BaRhSn4 (Cmcm), compare: mixture / BEEF-vdW / DFT formation energy E_form (BEEF-vdW) -0.483 eV per atom / BEEF-vdW ensemble standard deviation of the formation energy 0.093 eV per atom / ensemble uncertainty of the reaction energy for formation from the competing phases 44 meV/atom / fraction of the ensemble in which it is lower in energy than the mixture of competing phases 57 %
trigonal MgSb4Te7 (10-12) (P-3m1, #164) / r2SCAN+rVV10 / specific surface energy 0.5 J/m²
cubic Cs16SF15 (Fm-3m, #225) / r2SCAN (remark: the magnetic order is undecided) / magnetic moment per atom 0.0 μ_B/atom
Fe6CoGe (R-3m) / r2SCAN / lowest antisite pair formation energy -0.24 eV
Ca2AgAl (Cmcm) / LDA / enthalpy of formation -0.3 eV per atom
orthorhombic Y2Ga3Si (Pmm2, #25) / r2SCAN / average energy of a set of vacancies 1.32 eV
monoclinic NiPd15B8 (Cm, #8) / r2SCAN / shear modulus of elasticity 47 GPa / elastic modulus (E) 131 GPa
monoclinic Ni5B2 (310) (C2/c, #15), non-spin-polarized / PBEsol / specific surface energy 2.7 J/m²
monoclinic YBiFe6(BO3)8 (P2, #3) / r2SCAN+U / maximum local magnetic moment 4.04 μ_B / magnetisation μ0M 0.00 T / min(E_non-FM) − EFM -21 meV per magnetic atom
triclinic K6Zn4O6(O2) (P-1, #2), (110) face, slab: large / the study of adsorption in HSE06 (starting from r2SCAN's structures) / Ead of H using HSE06 -1.67 eV
tetragonal Ag2HgSiTe4 (001) (I-42m, #121) / the study of adsorption in HSE06 (starting from r2SCAN+rVV10's structures) / Ead of C using HSE06 5.22 eV
BiInO4 (Cmmm) / r2SCAN / cell volume per atom 13 Å^3/atom